First-principles data

r²SCAN+rVV10//rev-vdW-DF2 predicts that N2O(ads) on C2H5-precovered Ru(0001) with a C2H5 areal density of 4.9 × 10^14 cm⁻² (periodic surface cell of 1.02 square nanometres) (remark: the same calculation in rev-vdW-DF2 missed its lab check on clean surfaces; an adsorbed state may be short-lived; the layer has a lower arrangement that the search missed; the search may have missed a lower arrangement of the layer) has a change in adsorption energy from the clean surface (positive if weaker) of -0.03 eV.